Computed values

baddeleyite-type HfO2, B in an interstitial position, spin state with total moment 0 μB for defect charge +3 and 1 μB for defect charge +2, metastable form of the defect at charge +3
functional: DD-r2SCAN
remark: one charge is never the lowest (negative U); the host also self-traps holes; such barriers missed their lab check, and real ones can be far lower
classical hole-capture energy barrier from the crossing of the configuration-coordinate curves, initial charge +2: 0.97 eV